Computed values

zinc-blende CSn (space group F-43m); AM05+SOC; ΔE_mix vs. Fd-3m C and Fd-3m Sn 775.0 meV atom⁻¹